| Compound | Space group | Functional | net magnetization [Bohr magnetons per atom] |
|---|---|---|---|
| NaVMoCl6 | #149 | DFT (PBE) | 0.00 |